Computed values

crystal  space group  system  functional  remark  result
Ti₄CN₃  No. 123  (1 1 0) face, 10.6 Å film  r2SCAN  doubtful: it includes the strain energy of another functional's geometry  surface formation energy 1.51 J/m^2
SnGe₂  No. 164  (112̄0) face, 6.4 Å film, hydrogen-capped  PBE  -  VBM depth below vacuum 4.69 eV
LiAgSnAs₂  No. 115  -  PBE+D3  -  calculated bandgap energy 0.00 eV
WGeSi  No. 107  Cr_W defect, 1 in 9  PBE  -  length of lattice vector a 3.275 Å; lattice parameter c 8.055 Å; ⟨d⟩ from the doped site to its 10 NNs 2.647 Å; per-atom volume change ΔV/V_0 -0.995 %